First-principles data

formula & symmetry & system & functional & remark & result \\
\hline
In$_3$Ge$_2$ & P$\bar{3}$m1, trigonal & - & DFT-r2SCAN & - & net magnetic moment 0.00 μB/atom \\
SrMnGeO$_5$ & Pbam, orthorhombic & - & r2SCAN+U & - & density 5.29 g/cm³; energy above competing phases 17 meV/atom \\
SnSb2Te4 & R-3m & (0001) surface & r2SCAN+rVV10 & - & ionization energy 5.07 eV \\
perovskite strontium cobaltite & - & - & DFT-r2SCAN & - & formation energy -1.94 eV/atom \\
RhVS$_3$ & P2$_1$/c, monoclinic & - & r2SCAN+rVV10 & - & calculated least direct gap 0.59 eV \\
CaZr5C3 & C2/m & - & DFT-r2SCAN & - & density 5.36 g/cm³; energy above competing phases 73 meV/atom; cohesive energy 6.60 eV/atom; states at Fermi level 0.42 per eV per atom \\
Ca$_2$NiAg & C2/m, monoclinic & - & DFT-r2SCAN & the magnetic order is undecided & largest atomic moment 0.13 μB; magnetisation 0.01 T; size of the spin polarisation at Fermi level 1 %; lead of parallel spins over the best other order -1 meV per magnetic atom \\
Mg2CoSe3 & R-3m & - & r2SCAN+rVV10 & - & volume 19.3 Å³/atom \\
NiHfS$_3$ & P2$_1$/m, monoclinic & - & r2SCAN+rVV10 & - & density 6.00 g/cm³; energy above competing phases 19 meV/atom; cohesive energy 5.43 eV/atom \\
Hf25Zr6FeC32 & Pm-3m & - & DFT-PBEsol & - & density 11.58 g/cm³; energy above competing phases 48 meV/atom; states at Fermi level 0.20 per eV per atom \\
PdGaS$_3$ & Pnma, orthorhombic & - & r2SCAN+rVV10 & - & density 4.45 g/cm³; energy above competing phases 40 meV/atom; cohesive energy 3.91 eV/atom \\
Ca$_2$NiH$_6$ & I4/mmm, tetragonal & - & DFT-r2SCAN & - & net magnetic moment 0.00 μB/atom \\